## amorphous InGaZnO4 of low density (5.53 g/cm³), O atom (bonded to 1 In and 2 Ga; 3.84 Å from the defect) at interstitial H (charge +1; as a hydroxyl; nearest metals Zn at 2.5 Å, Ga at 2.7 Å, In at 2.8 Å, Zn at 2.9 Å and Zn at 3.0 Å)
LAK on r2SCAN geometries results
remark: such values missed their lab check; a learned potential made the glass
C_Q(¹⁷O): 5.01 MHz